DFT results

r²SCAN on HSE06 geometries gives a hydrogen interstitial defect neighboring a titanium atom occupying a hafnium lattice site in ferroelectric orthorhombic HfO<sub>2</sub> (charge 0, spin 1/2, about C1 symmetry, nucleus: Hf with 7 O at 2.04 to 2.23 Å, 3.32 Å from the atom with the most spin) (remark: hardly checked against measurements for such a metal; the electron may be partly the host's own; the isotropic part lacks core polarization) an isotropic component of the ¹⁷⁷Hf hyperfine tensor of 7.38 MHz and an axial part (A∥ − A<sub>iso</sub>)/2 of the ¹⁷⁷Hf hyperfine tensor of -0.19 MHz.